At the DFT-r2SCAN level, tetragonal VTi2B2 [P4/mbm] shows a mean Bader basin volume (Ti) of 9.4 Å³, a mean Bader basin volume (V) of 12.7 Å³ and a mean Bader basin volume (B) of 12.4 Å³.

According to DFT-r2SCAN, tetragonal Ga4Ir3Co [I4/mmm] has a mean Bader basin volume (Co) of 11.6 Å³, a mean Bader basin volume (Ir) of 18.4 Å³ and a mean Bader basin volume (Ga) of 10.2 Å³.

According to r²SCAN+rVV10, C20H24CdCl2N8 [P-1] has a mean Bader basin volume (Cd) of 15.5 Å³, a mean Bader basin volume (C) of 10.2 Å³, a mean Bader basin volume (N) of 15.4 Å³, a mean Bader basin volume (H) of 5.3 Å³ and a mean Bader basin volume (Cl) of 31.3 Å³.

According to r²SCAN+rVV10, tetragonal Sn4BiSe5 [I4] has a mean Bader basin volume (Bi) of 26.6 Å³, a mean Bader basin volume (Sn) of 24.4 Å³ and a mean Bader basin volume (Se) of 30.0 Å³.

According to DFT-r2SCAN, orthorhombic Ir3RhFeB3 [Pmmm] has a mean Bader basin volume (Fe) of 10.9 Å³, a mean Bader basin volume (Rh) of 14.6 Å³, a mean Bader basin volume (Ir) of 15.5 Å³ and a mean Bader basin volume (B) of 6.2 Å³.

According to DFT-r2SCAN, tetragonal AlRh6Cr [P4/mmm] has a mean Bader basin volume (Cr) of 9.5 Å³, a mean Bader basin volume (Rh) of 15.6 Å³ and a mean Bader basin volume (Al) of 5.4 Å³.

At the DFT-r2SCAN level, tetragonal Al3Zn5Sr2 [P-4m2] shows a mean Bader basin volume (Sr) of 19.4 Å³, a mean Bader basin volume (Zn) of 21.2 Å³ and a mean Bader basin volume (Al) of 20.9 Å³.

At the DFT-r2SCAN level, monoclinic CaHfAs2O8 [C2/m] shows a mean Bader basin volume (Ca) of 12.7 Å³, a mean Bader basin volume (Hf) of 9.9 Å³, a mean Bader basin volume (As) of 7.8 Å³ and a mean Bader basin volume (O) of 16.2 Å³.

At the DFT-r2SCAN level, rhombohedral Bi6O8F [R-3] shows a mean Bader basin volume (Bi) of 21.0 Å³, a mean Bader basin volume (O) of 14.3 Å³ and a mean Bader basin volume (F) of 15.2 Å³.

According to r²SCAN+U, orthorhombic Cr3YBa2O7 [Pmmm] has a mean Bader basin volume (Ba) of 21.8 Å³, a mean Bader basin volume (Y) of 12.1 Å³, a mean Bader basin volume (Cr) of 10.9 Å³ and a mean Bader basin volume (O) of 12.4 Å³.

At the DFT-r2SCAN level, monoclinic TiLiF5 [C2/c] shows a mean Bader basin volume (Li) of 3.2 Å³, a mean Bader basin volume (Ti) of 6.5 Å³ and a mean Bader basin volume (F) of 16.2 Å³.

According to DFT-r2SCAN, monoclinic Mn2YLaSi4 [Pm] has a mean Bader basin volume (La) of 21.6 Å³, a mean Bader basin volume (Y) of 16.1 Å³, a mean Bader basin volume (Mn) of 13.9 Å³ and a mean Bader basin volume (Si) of 20.6 Å³.